First-principles data

compound	space group	theory	unit-cell edge length a [Å]	unit-cell edge length b [Å]	length of lattice vector c [Å]
NbMoS4	Pmma, orthorhombic	PBE+D3(BJ)	11.89	3.232	5.606